Within PBEsol+DMFT at 600 K, paramagnetic, Fe3O4 (Imma) (double counting: following, kelvin: 600) is found to have a paramagnet's largest lasting local moment along one axis by DMFT of 4.8 μB. Within PBEsol+DMFT at 600 K, paramagnetic, orthorhombic Cu1 O4 Y2 (Cmce, no. 64) (double counting: following, kelvin: 600) is found to have a paramagnet's largest lasting local moment along one axis by DMFT of 0.8 μB and a largest instantaneous local moment along one axis by DMFT of 0.91 μB. Within PBEsol+DMFT at 1200 K, paramagnetic, triclinic CoSeO3·H2O (P-1, no. 2) (double counting: following, kelvin: 1200) is found to have a paramagnet's largest lasting local moment along one axis by DMFT of 2.9 μB and a largest instantaneous local moment along one axis by DMFT of 2.91 μB. monoclinic vanadium tribromide (VBr3) (C2/m, no. 12) (double counting: following, kelvin: 600) was studied in PBEsol+DMFT at 600 K, paramagnetic, where its paramagnet's largest lasting local moment along one axis by DMFT equals 2.1 μB and its largest instantaneous local moment along one axis by DMFT equals 2.32 μB. Within PBEsol+DMFT at 600 K with a fixed double counting, paramagnetic, orthorhombic La1 Se3 Ti1 (Cmcm, no. 63) (double counting: fixed, kelvin: 600) is found to have a paramagnet's largest lasting local moment along one axis by DMFT of 0.8 μB and a largest instantaneous local moment along one axis by DMFT of 1.58 μB. monoclinic Cr1 La1 O6 Sb1 (C2, no. 5) (double counting: following, kelvin: 600) was studied in PBEsol+DMFT at 600 K, paramagnetic, where its paramagnet's largest lasting local moment along one axis by DMFT equals 2.0 μB and its largest instantaneous local moment along one axis by DMFT equals 2.33 μB. tetragonal Ca1 Fe2 Se4 (I422, no. 97) (double counting: fixed, kelvin: 600) was studied in PBEsol+DMFT at 600 K with a fixed double counting, paramagnetic, where its paramagnet's largest lasting local moment along one axis by DMFT equals 2.5 μB and its largest instantaneous local moment along one axis by DMFT equals 2.80 μB. Within PBEsol+DMFT at 600 K with a fixed double counting, paramagnetic, rhombohedral Mn5 O8 (R-3, no. 148) (double counting: fixed, kelvin: 600) is found to have a paramagnet's largest lasting local moment along one axis by DMFT of 3.9 μB and a largest instantaneous local moment along one axis by DMFT of 3.98 μB. tetragonal ordered Rb0.5K0.5CuF3 (P4/m, no. 83) (double counting: following, kelvin: 600) was studied in PBEsol+DMFT at 600 K, paramagnetic, where its paramagnet's largest lasting local moment along one axis by DMFT equals 1.0 μB and its largest instantaneous local moment along one axis by DMFT equals 0.98 μB. Within PBEsol+DMFT at 600 K, paramagnetic, rhombohedral Br6 Cr1 Ru1 (R3, no. 146) (double counting: following, kelvin: 600) is found to have a paramagnet's largest lasting local moment along one axis by DMFT of 3.2 μB and a largest instantaneous local moment along one axis by DMFT of 3.37 μB. triclinic F6 Fe1 Si1 (P-1, no. 2) (double counting: following, kelvin: 600) was studied in PBEsol+DMFT at 600 K, paramagnetic, where its paramagnet's largest lasting local moment along one axis by DMFT equals 3.9 μB and its largest instantaneous local moment along one axis by DMFT equals 3.94 μB. monoclinic Cl3 Cr1 Tl1 (C2/c, no. 15) (double counting: following, kelvin: 600) was studied in PBEsol+DMFT at 600 K, paramagnetic, where its paramagnet's largest lasting local moment along one axis by DMFT equals 3.9 μB.